Task: estimate the LAK on r2SCAN geometries result for a Ga atom (bonded to 4 O; to 5 O without the defect; 2.20 Å from the defect) at an O vacancy holding one H (charge +1; as H on metal; the missing O was bonded to 1 In, 2 Ga and 1 Zn; nearest metals Ga at 1.9 Å, Ga at 2.2 Å, In at 2.3 Å, Zn at 2.5 Å and Ga at 3.0 Å) in reduced-density amorphous InGaZnO4 (ρ = 4.75 g cm⁻³) (remark: such values missed their lab check; a learned potential made the glass).
Answer: C_Q (e²qQ/h) of ⁷¹Ga -27.0 MHz